DFT results

Fe_i in sapphire (aluminium oxide) (charge +3, spin 1/2, about Ci symmetry, nucleus: Al with 6 O at 1.80 to 2.10 Å, 2.85 Å from the atom with the most spin, mean of 2 alike, the higher in isotropic coupling's size of 2 such) was studied in DD-PBE0 on HSE06 geometries, where its quadrupole coupling eQVzz/h of ²⁷Al equals -3.08 MHz and its net spin on the atom (in its Voronoi cell) equals 0.002 electrons.
Within DD-PBE0 on HSE06 geometries, interstitial C in wurtzite AlN in P63mc (charge +3, spin 1/2, about C3v symmetry, nucleus: Al with 4 N at 1.86 to 2.01 Å, 2.45 Å from the atom with the most spin, mean of 3 alike) (remark: this charge is never the stable one; a lower, rearranged state exists) is found to have a quadrupole coupling eQVzz/h of ²⁷Al of 14.1 MHz and a net spin on the atom (in its Voronoi cell) of 0.019 electrons.